DD-r2SCANH with spin-orbit coupling gives CsIOF4 in Pnma a theoretical band gap of 9.15 eV. strained cells' levels (r2SCAN, without spin-orbit coupling) predicts that LiCaAs in Pnma has a valence-band deformation potential of 2.5 eV. AMSET (r2SCAN's bands fitted to HSE06's, with spin-orbit coupling) predicts that BaSe2S in P21 (temperature: 300, bands: hse06, carriers: holes, doping: 19) has a thermoelectric power from AMSET for 10¹⁹ holes/cm³ at 300 K of 411 uV/K, a (S²σ)_max for hole doping (AMSET, T = 300 K) of 12.1 μW/(cm K²), a maximum p-type power factor along the best axis at 300 K from AMSET of 22.9 μW/(cm K²), a p-type power factor anisotropy at 300 K (AMSET, best-axis peak over worst-axis value at the same doping) of 3.7 and a dimensionless figure of merit at 300 K, optimized over hole concentration, for an assumed phonon thermal conductivity of 0.28. r2SCAN meta-GGA gives PdCu5Al2 in P-4m2 a width of the photon-energy interval showing hyperbolic behaviour of 0.00 eV, a chroma in the L*a*b* color space of 29, a CIELAB L* of 84.9, an a* (redness/greenness) of 8, a b* color value (+ yellow, − blue) of 28 and a minimum plasma energy over polarizations of 8.02 eV. r2SCAN+rVV10 gives the (010) surface of CaPdIn4 in Cmcm an electron work function of 4.18 eV. rev-vdW-DF2 predicts that BiInS in C2/m has a magnetization M of 0.00 μB per atom. HSE06 hybrid DFT predicts that Cs2NaAsBr6 in Fm-3m has a theoretical band gap of 3.19 eV. Boltzmann equation in r2SCAN gives Cd2ZnS3 in Cmc21 a ratio of coherence conductivity κc to total lattice thermal conductivity κL at 300 K (BTE with the r2SCAN functional) of 0.99 %, an anisotropy factor κ_lat(max)/κ_lat(min) at T = 300 K from the BTE with the r2SCAN meta-GGA of 1.11, a lowest principal lattice thermal conductivity at 300 K from the phonon Boltzmann equation with r2SCAN force constants of 8.14 W/(m K), a mean relative phonon linewidth at 300 K (BTE, r2SCAN) of 0.95 % and a r²SCAN-calculated mean κph at 300 K of 8.56 W/(m K).